Simulation summary

Y2Zr2O6ClF (#166)
functional: r2SCAN+rVV10
energy of formation: -3.77 eV per atom